Computed values

Formula  Symmetry  Functional  Remark  Highest Γ-point phonon frequency [cm^-1]
titanium orthosilicate  F-43m, #216  PBE  without LO-TO splitting  1054
CaF2-type platinum dialuminide  -  PBEsol  without LO-TO splitting  305